Computed values

- TaSe2, 2D slab: PBEsol work function φ 4.71 eV
- CsCl-type ScAg, (110)-oriented surface, t_film = 9.6 Å: PBEsol work function φ 3.66 eV